DFT results

| Crystal | Symmetry | Theory | Remark | Heat of formation [eV per atom] | observed |
|---|---|---|---|---|---|
| Sc6Ga2N | #225 | r2SCAN meta-GGA | - | -0.85 | - |
| HfRuIrAl | #216 | DFT (PBEsol) | - | -0.95 | - |
| V2TiWS8 | #25 | HSE06+D3(BJ) | - | -1.14 | - |
| SiSe2 | #92 | r2SCAN meta-GGA | - | -0.11 | SiSe2 (phase not stated): formation enthalpy = -177.6 kJ/mol, or -0.6136 eV/atom (single crystal, 298.15 K, fluorine combustion calorimetry) |
| InGaAl3Sb5 | #160 | AM05 | doubtful: it includes the strain energy of another functional's geometry | -0.09 | - |
| TiPtS4 | P-3m1 | rVV10 | - | -0.94 | - |
| TiAlSb | #129 | DFT-LDA | - | -0.34 | - |
| NbVRuC | P-3m1 | optB88-vdW | doubtful: it includes the strain energy of another functional's geometry | -0.36 | - |